First-principles data

At the r2SCAN level, an Er substitutional on Hf (Er<sub>Hf</sub>) in ordered Hf<sub>0.5</sub>Zr<sub>0.5</sub>O<sub>2</sub> (Cmmm, orthorhombic) shows a unpaired electrons outside 4f shells (charge 0) of 1 and a unpaired electrons outside 4f shells (charge -1) of 0.0.
According to HSE06 on r2SCAN geometries, an In atom (bonded to 6 O at 2.11 to 2.28 Å) in amorphous oxide of In and Ga in the atomic ratio 1:1 (quenched, defect-free, sample ID 3) (remark: such values missed their lab check, which had only other elements; a learned potential made the glass) has a quadrupole coupling C_Q of ¹¹⁵In of 77 MHz.
At the CCSD(T)//ωB97X-D3(BJ) level, cleavage of the CBr<sub>2</sub>I–Br bond in gas-phase CBr<sub>3</sub>I (remark: not checked against measurements) shows a bond dissociation energy at 0 K of 2.22 eV.
At the scalar-relativistic CCSD(T) level, the isolated neutral Na–Sr diatomic system (collision: head-on, energy: CM frame, electronic state: lowest found) (remark: not checked against measurements) shows a distance of closest approach (at 1000 eV) of 0.4777 Å and a distance of closest approach (at 3000 eV) of 0.3112 Å.
According to LDA, a 5-layer stack of MoS2 in AbA BcB CbC BcB CaC stacking (bottom-up stacking notation, uppercase anions) (remark: not checked against measurements) has a lattice constant (fixed at the lone layer's) of 3.120 Å, an electrostatic potential step (vacuum above minus below) of -166.9 mV and an out-of-plane 2D polarization (positive upward) of -1.478 pC/m.
According to optB88-vdW//rev-vdW-DF2, SiH<sub>2</sub>I<sub>2</sub>(a) → SiH<sub>2</sub>I(a) + I(a) on the Mo(321) facet (remark: the same calculation in rev-vdW-DF2 missed its lab check; it probably has a faster way to split; no saddle, as the path falls straight to the products; a reactant or product has no intact minimum; further bonds break past the saddle) has an energy of the proposed path's top relative to the gas-phase reactant of -3.96 eV.
According to r2SCAN, the asymmetric 60° grain boundary (3 1 -12)/(0 0 1) in D023 Al3Zr has a radius of the largest interstitial hole, to the nearest nucleus of 2.32 Å.
According to HSE06 ΔSCF on r2SCAN+rVV10 geometries, a Cl atom (bonded to Ti of the surface) of reacted SiMe3Cl (split into C3H9Si (on O) and Cl (on Ti)) on bare (101) surface of anatase TiO<sub>2</sub> (adsorption density 0.86 nm⁻²) (remark: not checked against measurements; other products may be lower) has a core-level Cl 2p3/2 binding-energy shift (relative to Cl bonded to Si in gaseous SiMe3Cl) of -2.10 eV.
At the ωB97M-V//ωB97X-D3(BJ) level, the formation of TiCl<sub>3</sub> and CH<sub>3</sub>Cl from TiCl<sub>4</sub> and CH<sub>3</sub> via gas-phase abstraction (remark: this method missed its lab check on transition metals' reaction enthalpies) shows a reaction enthalpy at 298 K of -9.1 kJ/mol, a Gibbs energy of reaction at 100 °C and 1 bar of -17.0 kJ/mol, a Gibbs energy of reaction at 200 °C and 1 bar of -18.4 kJ/mol, a Gibbs energy of reaction at 300 °C and 1 bar of -19.4 kJ/mol and a Gibbs energy of reaction at 400 °C and 1 bar of -20.3 kJ/mol.
According to HSE06 ΔSCF, a Si atom (bonded to 4 O at 1.59 to 1.77 Å; 1.8 Å from the defect's centre; 4.2 Å into the amorphous Si4O5N2 from the interface) at an N vacancy (charge +1; 3.0 Å into the amorphous Si4O5N2 from the interface) in a stack of (001)Si/Si<sub>4</sub>O<sub>5</sub>N<sub>2</sub> structure (remark: atoms' shifts narrowly missed their lab check; one small model of the interface; atoms move off their sites; the frozen core made Si's shifts 12% too large in test molecules; includes this model's interface dipole) has a core-level Si 2p binding-energy shift (relative to the mean line inside the Si without the defect) of 5.09 eV.
According to r2SCAN ΔSCF on r2SCAN+rVV10 geometries, a C atom (bonded to 3 H and N) of intact adsorbed MeNH2 on bare RuAl(110) (coverage 1.00 per nm²) (remark: not checked against measurements) has a core-level C 1s binding-energy shift (relative to C bonded to 3 H and N in gaseous MeNH2, after adding the adsorbate-free surface's work function) of -0.85 eV, an initial-state part of the C 1s shift (relative to C bonded to 3 H and N in gaseous MeNH2, after adding the adsorbate-free surface's work function) of 1.54 eV and a final-state (screening) part of the C 1s shift (relative to C bonded to 3 H and N in gaseous MeNH2, after adding the adsorbate-free surface's work function) of -2.39 eV.
According to r2SCAN+rVV10//rev-vdW-DF2, the reaction Ta(HBr)(NH)Br* → Ta(NH)Br* + HBr* on N-terminated ε-TaN(10-11) (remark: this method puts whole depositions too far uphill) has a reaction energy (each species adsorbed separately) of -0.43 eV.
At the HSE06 level, an interstitial O<sub>2</sub> molecule in 4:1:1 amorphous In-Ga-Zn oxide (ratio In:Ga:Zn) (remark: a learned potential made the glass; not checked against measurements, and a related check on crystals missed) shows a standard deviation over sites beside voids of the effective correlation energy U of 0.42 eV.
At the ωB97M-V//ωB97X-D3(BJ) level, the gas-phase dissociation SnHMe3⁺ → SnMe3⁺ + H (remark: not checked against measurements) shows a dissociation energy at 0 K of 0.68 eV.
At the r2SCAN+rVV10 with PBEsol's Born charges and ε∞ level, anatase TiO2 with 1 Si for Ti in 8 formula units ((101) film at +2% biaxial strain, space group Cm, the ideal anatase cell's axes, single domain at 0 K and fixed strain) (remark: this method missed its lab check) shows a permittivity between fields of ±1 MV/cm (normal to the film) of 35.2, a polarization induced by 1 MV/cm (normal to the film, in the stiffer sense) of 3.02 μC/cm² and an energy density stored at 1 MV/cm (normal to the film, in the stiffer sense) of 1.51 J/cm³.
According to r2SCAN, the polar Pca2₁ phase of HfO<sub>2</sub> with 6.25 cat.% Sm and compensating vacancies on 1.56% of O sites (stress-free, single Hf<sub>30</sub>Sm<sub>2</sub>O<sub>63</sub> special quasirandom structure, lowest-barrier path found without constraints for polarization reversal in 32 formula units) (remark: not checked against measurements) has a switching barrier of 53.5 meV per formula unit.
According to optB88-vdW//rev-vdW-DF2, the reaction 8/7 MoSi2(s) + MoI4(g) → 3/7 Mo5Si3(s) + SiI4(g) (remark: this method missed its lab check, putting depositions too far uphill) has an electronic reaction energy of -1.18 eV, a reaction free energy with each gas at 1 bar (200 °C) of -1.09 eV, a reaction free energy with each gas at 1 bar (300 °C) of -1.07 eV and a reaction free energy with each gas at 1 bar (400 °C) of -1.05 eV.
According to ωB97M-V//r2SCAN+rVV10, the reaction SiH4(g) + Cl* → H* + SiH3Cl(g) (exchange with a surface group; the two bonds swap partners) at a surface Ge atom next to Ge on Si(001) surface with a 2×1 surface unit cell and Cl termination (A = 2.36 nm² per surface cell) (remark: not checked against measurements; other bonds change too) has a reaction energy (from the separated reactants to the separated products) of -0.29 eV and a reaction energy (from the separated reactants to the adsorbed products, before desorption) of -0.33 eV.
At the ωB97X-D3(BJ) level, gaseous Al(CH2CHCH2)Cl2 shows a dipole moment of 2.80 D.
At the CCSD(T)//ωB97X-D3(BJ) level, ion-pair production in the gas phase (e + WClBr<sub>2</sub> → WClBr⁺ + Br⁻ + e) (remark: not checked against measurements) shows a thermochemical threshold energy at 0 K of 8.39 eV.
According to HSE06 on r2SCAN geometries, an In atom (neighbours O at 2.17, 2.18, 2.19, 2.21 and 2.36 Å; H at 1.98 Å; nearest metal In at 2.98 Å; 1.98 Å from the defect) at an O vacancy holding one H (charge 0; as H on metal; the missing O was bonded to 1 In and 2 Ga; nearest metals Ga at 1.8 Å, Ga at 1.9 Å, In at 2.2 Å, Ga at 3.5 Å and Ga at 3.8 Å) in amorphous In-Ga-Zn oxide (In:Ga:Zn = 2:3:1) (remark: a learned potential made the glass; this form is never the stable one in HSE06) has a net s spin on the atom (in its PAW sphere) of 0.008 electrons, a net p spin on the atom (in its PAW sphere) of 0.008 electrons and a net d spin on the atom (in its PAW sphere) of 0.002 electrons.
According to r2SCAN, interstitial oxygen in amorphous indium gallium zinc oxide (In:Ga:Zn = 2:1:3) (charge 0, as a peroxide ion, with O bonded to Zn at 1.90 Å, Zn at 2.05 Å, and O bonded to Zn at 2.08 Å, Zn at 2.12 Å, In at 2.14 Å) (remark: a learned potential made the glass) has a O-O bond length of 1.474 Å, a highest harmonic wavenumber of the defect's atoms, with the host held of 889 cm-1 and a mean Bader charge of that O of -0.70 e.
According to r2SCAN, W (remark: not checked against measurements) has a ballistic conductance per area (across the (001) plane) of 0.884 ×10¹⁵ S/m², a ballistic conductance per area (across the (110) plane) of 0.803 ×10¹⁵ S/m², a ballistic conductance per area (across the (111) plane) of 0.844 ×10¹⁵ S/m² and a ballistic conductance per area (mean over all planes) of 0.844 ×10¹⁵ S/m².
According to rev-vdW-DF2, PtCl₂(CO)₂ adsorbate on PtSi(011) with Si termination, indexed with axes b < a < c (remark: a pose with a barely broken bond is lower; some starts fell apart, so it may be short-lived) has a longest Pt-Cl bond length within the adsorbate of 2.65 Å.